Within ωB97M-V/SMD//B3LYP-D4, the aqueous cleavage of the Si-H bond of Si(SiH3)(PH2)(OH)-H (a cluster model of silicon with phosphorus) by water (in neat water with 3 additional explicit waters, associative route) (remark: this method missed its lab check) is found to have an electronic energy of the pre-reaction complex with respect to the separated reactants of -29.4 kJ mol⁻¹, an electronic energy of the first transition structure (Si–O formation accompanied by 2 H transfers) measured from the reactants at infinite separation of 37.6 kJ mol⁻¹, an electronic energy ΔE of the addition intermediate referenced to the free reactants of 31.3 kJ mol⁻¹, a TS2 electronic energy referenced to the free reactants (Si-H bond-breaking and H-transfer step) of 60.9 kJ mol⁻¹ and an electronic energy of the exit-channel complex relative to the separated-reactant asymptote of -87.5 kJ mol⁻¹.
The reaction N-H* + SiMe3Cl → N-SiMe3* + HCl (SiMe3Cl = chlorotrimethylsilane) on amorphous Si3N4 surface with 4.3 NH2 nm⁻² and 4.3 NH nm⁻² (1.16 nm² periodic slab, gas held at 10 Pa) was studied in transition-state theory on optB88-vdW//r²SCAN+rVV10 (remark: r2SCAN+rVV10 missed its lab check on sticking probabilities; its edge-sharing tetrahedra may be unusually reactive; one patch of a glass that a learned potential made; the adsorbed by-product has given its proton to another atom; the slab has a lower form), where its log10 kr (reverse reaction, kr in s⁻¹) at 250 °C equals 1.8.
Within harmonic transition-state theory on rev-vdW-DF2, H loss from adsorbed Mo(NH2)I3 to give Mo(NH)I3* and H* on β-Mo2N(001) with Mo/N termination (remark: this method missed its lab check on barriers; the program warned about an electronic state) is found to have a log10 of the reverse reaction rate per site in s⁻¹ at unit coverages and 300 °C of 1.9.
Within r2SCAN, WSi2 (space group I4/mmm) (C11b structure, uniaxial tension along [101], all other stress components relaxed) (remark: past the first instability in r2SCAN) is found to have a min. phonon freq. (12.5% tensile strain, small-supercell q-points, excl. Γ acoustic modes, imaginary if < 0) of -1.54 THz.
monoclinic (P21/c) HfO2 with Ce on 12.5% of the cation sites, with the dopants clustered on neighbouring sites (stress-free, Hf28Ce4O64 cell) was studied in r²SCAN+rVV10, where its average effective coordination number of Ce equals 6.7, its average bond length of Ce equals 2.250 angstrom, its average effective coordination number of Hf equals 6.7, its average bond length of Hf equals 2.132 angstrom, its average effective coordination number of O equals 3.4 and its average bond length of O equals 2.145 angstrom.
monoclinic (P21/c) ZrO2 with Ba on 3.12% of the cation sites and compensating vacancies on 1.56% of the O sites (clamped to the polar phase's (001) plane at -1% biaxial strain, in its own lowest orientation, one quasi-random Zr31BaO63 cell) was studied in r²SCAN+rVV10, where its average effective coordination number of Ba equals 5.8, its average bond length of Ba equals 2.551 angstrom, its average effective coordination number of Zr equals 6.6, its average bond length of Zr equals 2.130 angstrom, its average effective coordination number of O equals 3.3 and its average bond length of O equals 2.131 angstrom.
Within ωB97X-D3(BJ), the initial complex formed between Pt(CH3)2(CO) and HCl in the gas phase before the oxidative-addition step that yields PtH(CH3)2Cl(CO) (singlet state) is found to have an entropy relative to the separated reactants at 298 K and 1 bar of -136.4 J/(mol K) and a Hirshfeld charge of the first reactant fragment of -0.17 e.
Within rev-vdW-DF2, CH2CCH2 adspecies on the Si-terminated (011) surface of IrSi (cell axes b < a < c) is found to have a ΔZPE of adsorption of 0.11 eV, a Bader net charge Q_ads of -1.22 e, an adsorption-induced work function change at a coverage of one adsorbate per 1.57 nm² of -0.24 eV and a maximum harmonic vibrational wavenumber of the adsorbate of 3088 cm^-1.